According to PET-OMat-S (machine-learned potential), Ti_{Na}⁰ in O3-NaTiO₂ (28-atom host supercell, chemical potentials taken from the elemental phases) has a defect formation enthalpy ΔHf of 0.82 eV.
According to PET-OMat-S (machine-learned potential), V_{Cu}⁰ in orthorhombic copper diselenide (Se-rich environment, 24 atoms per supercell) has a defect formation enthalpy ΔHf of 0.45 eV.
At the MACE-MPA-0+D3(BJ) (machine-learned potential) level, Hfᵢ⁰ in ordered Hf₀.₅Zr₀.₅S₂ in P3̄m1 (24-atom host supercell, chemical potentials taken from the elemental phases) shows a defect formation enthalpy ΔHf of -2.52 eV.
According to GGA-PBEsol, V_{Hf}⁰ (site 3 of 3) in Hf₃ZrC₂N₂ in Pmm2 (32-atom host supercell, chemical potentials taken from the elemental phases) has a defect formation enthalpy ΔHf of 5.30 eV.
At the GGA-PBE level, a neutral Li interstitial in Ba2HfZrO6 in P4/mmm (30-atom cell, from the pure elements) (remark: doubtful: it includes the strain energy of another functional's geometry) shows a defect formation enthalpy ΔHf of 2.19 eV.
At the LDA level, V_{Al}⁰ (next to 1 As and 3 P) in In₂Al₂PAs₃ in R3m (32-atom host supercell, chemical potentials taken from the elemental phases) shows a defect formation enthalpy ΔHf of 3.46 eV.
At the SevenNet-0+D3(BJ) (machine-learned potential) level, a neutral Se vacancy (next to 3 Bi) in BiSbSe3 in R3m (35-atom cell, from the pure elements) shows a defect formation enthalpy ΔHf of 1.30 eV.
According to MACE-MPA-0 (machine-learned potential), V_{P}⁰ (site 1 of 2) in Ga₅P₂AsSb₂ in Cm (30-atom host supercell, chemical potentials taken from the elemental phases) has a defect formation enthalpy ΔHf of 2.48 eV.